Calculated properties

When an O substitutional on N (O_N) (site 4 of 4) in alpha-Si3N4 (P31c, No. 159) (1 in 16) is calculated with PBE+D3 (remark: doubtful), the total magnetic moment per cell is 0.000 μ_B and the highest spin moment of any atom is 0.000 μ_B. We ran DFT-PBE on a neutral Al vacancy (V_Al) (site 2 of 2) in Al2In2ScYN6 (P3m1, No. 156) (36-atom cell) (remark: doubtful: the moment doesn't fit the electron count, so bands are partly filled on this k-mesh) and found that its total magnetic moment per cell is 2.355 μ_B and its highest spin moment of any atom is 0.295 μ_B. We ran r²SCAN+D3(BJ)-ATM on a neutral Ge vacancy (V_Ge) in quartz-type GeO2 (27-atom cell) and found that its total magnetic moment per cell is 4 μ_B and its highest spin moment of any atom is 0.805 μ_B. When a neutral P-on-Zn antisite defect (P_Zn) in Nowotny–Juza ZnLiP (24-atom cell) is calculated with DFT-PBE (remark: doubtful), the total magnetic moment per cell is 0.259 μ_B and the highest spin moment of any atom is 0.029 μ_B. We ran DFT-PBE on a Nb substitutional on Zr (Nb_Zr) (4-fold site) in Zr3GeO8 (I-42m, No. 121) (1 in 6) and found that its total magnetic moment per cell is 1 μ_B. When a Cr substitutional on Ni (Cr_Ni) in layered perovskite NiK2F4 (1 in 4) is calculated with DFT-PBE (remark: doubtful: the moment doesn't fit the electron count, so bands are partly filled on this k-mesh), the total magnetic moment per cell is 1.822 μ_B and the highest spin moment of any atom is 3.040 μ_B. We ran DFT (LDA) on a Cl substitutional on S (Cl_S) (site 2 of 2) in Cd5S2SeTe2 (Cm, No. 8) (1 in 6) (remark: doubtful) and found that its total magnetic moment per cell is 0.000 μ_B and its highest spin moment of any atom is 0.000 μ_B. When a F substitutional on O (F_O) (site 1 of 4) in Ta2AlScO8 (Imm2, No. 44) (1 in 24) is calculated with DFT-PBE (remark: doubtful), the total magnetic moment per cell is 0.252 μ_B and the highest spin moment of any atom is 0.054 μ_B. When a Si substitutional on Ga (Si_Ga) (site 2 of 5) in AlGa5N6 (P3m1, No. 156) (20% Si) is calculated with PBEsol+D3 (remark: doubtful), the total magnetic moment per cell is 0.316 μ_B and the highest spin moment of any atom is 0.076 μ_B. We ran DFT-PBEsol on an As substitutional on Se (As_Se) in HgCd2SeTe2 (P3m1, No. 156) (1 in 4) (remark: doubtful) and found that its total magnetic moment per cell is 0.114 μ_B and its highest spin moment of any atom is 0.013 μ_B. We ran PBE+D3 on Cd substituting for In (next to 1 In and 3 S) in In3GaSe3S (P3m1) (8.33% Cd) (remark: doubtful) and found that its total magnetic moment per cell is 0.001 μ_B and its highest spin moment of any atom is 0.000 μ_B. When a Ga substitutional on Ge (Ga_Ge) (site 2 of 2) in ZrHfGe2O8 (I-4, No. 82) (1 in 4) is calculated with DFT-PBEsol, the total magnetic moment per cell is 1 μ_B and the highest spin moment of any atom is 0.095 μ_B.